First-principles data

Within ωB97M-V/C-PCM//B3LYP-D4, rupture of the Si-O bond between Si(OH)3 and OAl(OH)3 in the monoanionic Al silicate cluster by the OH⁻ anion in water (plus 3 explicit H2O, etchant conc. 1 M, proceeding associatively) (remark: this method missed its lab check; continuum solvation is poor at so high a charge; includes the metal's uptake of water; the metal may hold too few waters; forms with a further bridge, which can be much lower, were left out) is found to have a Gibbs energy of the second intermediate relative to the separated reactants (adduct, 25 °C) of 53.3 kJ/mol and a Gibbs energy of the third transition state relative to the separated reactants (Si-O breaks, 25 °C) of 65.4 kJ/mol.